First-principles data

HSE06 hybrid DFT predicts that an O atom (bonded to 1 Ga at 1.97 Å and 2 In at 2.10 to 2.11 Å; 2.4 Å from the defect's centre; 1.4 Å into the amorphous InGaZnO4 from the interface) at an O vacancy (charge +2; 2.2 Å into the amorphous InGaZnO4 from the interface) in a stack of amorphous InGaZnO4 capped with amorphous SiO2 (remark: one small model of the interface; includes a wider rearrangement of the stack; an unsure alignment; the defect has rebonded away from its first site) has a ground-state IAO charge of O of -0.84 e. r2SCAN+rVV10//rev-vdW-DF2 gives the reaction H2* → 2 H* on Rh(111) precovered with 2.5 (MeCp) per nm² (1.57 nm² cell) (remark: not checked against measurements; an adsorbed state may be short-lived; only a state on top of the layer, and a chemisorbed one may have been missed; it may split as it lands; the slab's lower magnetic state isn't used) a ΔEr (each adsorbed species calculated separately) of -0.98 eV. r2SCAN meta-GGA gives substitutional La on the Sc site in AlSc (space group Pm-3m) (remark: not checked against measurements; may not be converged with the cell's size) a La impurity formation energy, referenced to bulk La and bulk Sc of 0.95 eV. HSE06 on r2SCAN geometries gives an In atom (bonded to 5 O; 3.46 Å from the defect) at an O vacancy (charge 0; the missing O was bonded to 2 In and 1 Zn; nearest metals In at 1.8 Å, Zn at 2.0 Å, In at 2.1 Å, In at 3.5 Å and Ga at 3.5 Å) in a-InGaZnO (In:Ga:Zn = 4:2:3) (remark: such values missed their lab check, which had only other elements; a learned potential made the glass) a ¹¹⁵In quadrupolar coupling constant C_Q of 277 MHz. RPBE//rev-vdW-DF2 gives the reaction 3 Al(CH3)3(g) + ZrI4(g) → ZrAl3(s) + 5/2 C2H6(g) + 4 CH3I(g) (remark: this method missed its lab check, putting depositions too far uphill) an E_elec(products) − E_elec(reactants) of 1.83 eV, a thermodynamic driving force as ΔG of reaction at 200 °C, each gas at 1 bar of 1.53 eV, a thermodynamic driving force as ΔG of reaction at 300 °C, each gas at 1 bar of 1.43 eV and a thermodynamic driving force as ΔG of reaction at 400 °C, each gas at 1 bar of 1.34 eV. r2SCAN+rVV10 gives the reaction O-H* + ZrCl4 → O-ZrCl3* + HCl (first ligand exchange) on hydroxylated β-Ga2O3(010) with 5.8 terminal and 5.8 bridging OH/nm² (1.37 nm² simulation cell) (remark: this method missed its lab check on barriers; other bonds change too; the path ends above the lowest product, and the step's own rise may be far lower) an overall barrier height, largest energy difference between any state and a later, higher one, counting desorption of 0.98 eV. rev-vdW-DF2 gives the step Mo(acac)3* → Mo(acac)2* + acac* on the (110) face of molybdenum precovered by 3.4 C2H5 adsorbates per nm² (1.75 nm² cell, acac: acetylacetonate) a Mo–O distance in the transition state, breaking bond of 2.92 Å, a magnitude of the TS imaginary frequency with the slab atoms held fixed of 52 cm⁻¹, a net Bader charge on the adsorbate in the activated complex of -2.39 e and a zero-point energy contribution to the forward activation barrier of 0.03 eV. r2SCAN on HSE06 geometries gives substitutional B on the Mg site next to substitutional Na on the Mg site in MgO (space group Fm-3m) (charge -1, spin 1/2, about Cs symmetry, nucleus: O with 1 B at 1.57 Å and 5 Mg at 2.08 to 2.32 Å, 1.57 Å from the atom with the most spin) (remark: in a test radical the isotropic part was over 25% off the all-electron value) an isotropic ¹⁷O HFCC of -73.5 MHz and an anisotropic ¹⁷O hyperfine coupling constant b (A∥ = a + 2b) of -5.51 MHz. r2SCAN meta-GGA gives α-Ga2O3 (R-3c) with F on 1.04% of the O sites (6.5×10²⁰ cm⁻³) (periodic array of neutral dopants, at the undoped r2SCAN lattice, no spin-orbit coupling) (remark: not checked against measurements) an impurity potential seen by electrons 1.04 eV from EC at a crystal momentum transfer of 0.59 Å⁻¹ (rms matrix element × V_cell) of 42 eV Å³. PBEsol ΔSCF on r2SCAN+rVV10 geometries gives a surface O atom (bonded to H and Hf, and to Zr of the adsorbate; accepting an H bond from O; 1.7 Å below the adsorbate-free surface's top heavy atom) beside the adsorbed product of the step O-H* + ZrCp(NMe2)3 → O-Zr(C5H5)(NMe2)2* + HNMe2 on amorphous HfO2 with 6.7 OH per nm² (coverage 0.84 per nm²) (remark: its lab check passed, but had no case like this; one small patch, and a learned potential made the glass; the product may have lower forms) an O 1s core ionization energy (relative to the vacuum level of the surface with no adsorbate, calibrated using one experimental peak) of 535.84 eV and an O 1s core-level shift with respect to the substrate line of 1.33 eV. r2SCAN+rVV10 predicts that polar orthorhombic (Pca21) HfO2 with Sc on 12.5% of the cation sites and W on 6.25% of the cation sites (stress-free, one quasi-random Hf26Sc4W2O64 cell, single domain, axis 1 the long one and 3 along the polarization as counted from fluorite) (remark: not checked against measurements) has a piezoelectric stress coefficient e33 of -1.59 C/m2, a piezoelectric stress coefficient e31 of -2.20 C/m2, a piezoelectric stress coefficient e32 of -1.68 C/m2, a piezoelectric stress coefficient e15 of -0.38 C/m2 and a piezoelectric stress coefficient e24 of 0.58 C/m2. LAK on r2SCAN geometries gives a Zn atom (bonded to 5 O; to 4 O without the defect; 2.49 Å from the defect) at interstitial H (charge -1; as a hydroxyl; nearest metals Zn at 2.4 Å, Zn at 2.5 Å, Zn at 2.5 Å, Zn at 2.5 Å and In at 3.1 Å) in non-crystalline In-Zn oxide of metal composition In:Zn = 1:2 (remark: such values missed their lab check; a learned potential made the glass; it may ionize in a larger cell; metals trap two of the electrons, and in HSE06 such forms are almost never as stable as charge +1; includes a lasting rearrangement of the glass) a ⁶⁷Zn quadrupole coupling C_Q (eQV_zz/h) of -18.4 MHz. r2SCAN+rVV10 predicts that the reaction Si-O + HCl → Si-Cl + H-O of one molecule with one Si-O bond in non-crystalline Hf2Si2O5N2 (scission of one 1.61 Å bond chosen for its low-lying transition state, with 3 O and 1 N around the attacked silicon and 2 Si subtending 176° at the leaving oxygen) (remark: a learned potential made the glass) has a theoretical Eg (Γ point, unreacted cell without the molecule) of 3.23 eV and a theoretical reactant-state energy gap of the cell at the Gamma point (molecule alongside) of 3.24 eV. HSE06 + one-dimensional multiphonon theory gives substitutional Ge on the Cd site in zinc-blende CdTe (space group F-43m) (total magnetization (μB): 1 for q = +1, 0 for q = 0) (remark: other routes probably dominate; depends on where the coupling is taken; such values missed their lab check badly, and real capture can be far faster) a σp(T = 300 K) for direct multiphonon capture of a hole at a defect of charge 0 of 1.4e-20 cm², a σp(T = 150 K) for direct multiphonon capture of a hole at a defect of charge 0 of 9.7e-23 cm², a σp(T = 450 K) for direct multiphonon capture of a hole at a defect of charge 0 of 1.2e-19 cm², a nonradiative hole capture coefficient at 300 K, direct multiphonon emission, for a centre initially in charge state 0 of 1.8e-13 cm³/s and a local Arrhenius activation energy of the cross-section for capturing a hole at charge 0, near 300 K of 0.16 eV. rev-vdW-DF2 gives an ordered monolayer of the carboxylic acid C19H38O2 (R-COOH → RCOO* + ½ H2, R = octadecyl) on adsorbate-free Ru(0001) surface (remark: not checked against measurements; a small difference, which magnifies errors) a differential reaction energy per molecule from 3.97 to 4.54 molecules/nm² (negative = favorable) of -2.8 eV and a differential reaction energy per molecule from 4.54 to 5.29 molecules/nm² (negative = favorable) of -2.1 eV. r2SCAN meta-GGA predicts that Pca21-phase Hf0.5Zr0.5O2 doped with 3.12% Al and 3.12% Gd (cation-site basis) and containing 1.56% compensating O vacancies (O-site basis) (fully relaxed, single Hf15Zr15AlGdO63 SQS) (remark: not checked against measurements) has a BH of 199 GPa and a shear modulus (Voigt–Reuss–Hill average) of 99 GPa.